hexagonal SrAl₂P₂ [P6₃/mmc]
functional: TM
energy at which optical absorption first reaches 10 per micrometre: 1.805 eV
reflectance R at λ = 589 nm: 35.50 %
refractive index at a wavelength of 589 nm: 3.849
589 nm extinction coefficient: 0.596
refractive index at a wavelength of 193 nm: 1.101
193 nm extinction coefficient: 2.290